| formula | symmetry | system | method | result |
|---|---|---|---|---|
| Be2SnGeAs4 | I-4 | +1% biaxial strain in the (001) plane | hybrid DFT (HSE06) | calculated lowest direct bandgap 1.597 eV; strain energy 1.775 meV/atom; average of the two in-plane principal stresses (tension taken as positive) 1.344 GPa |
| NaIn3P2Se2 | P-4m2 | - | HSEsol | calculated lowest direct bandgap 1.476 eV |